Calculated properties

β-Si3N4(0001) with 6.0 NH2 and 6.0 NH per nm², Mo atom (in Cl4Mo; bonded to 4 Cl, and to N of the surface) of the adsorbed product of the step N-H* + MoCl5 → N-MoCl4* + HCl, coverage 0.67 per nm² / HSE06 ΔSCF on r²SCAN+rVV10 geometries (remark: not checked against measurements; the product may have lower forms; about the mean of a spin-split line; functionals disagree widely; less sure for a transition metal in a compound) / core-level Mo 3d5/2 binding-energy shift (relative to Mo bonded to 6 C in gaseous hexacarbonylmolybdenum) 0.05 eV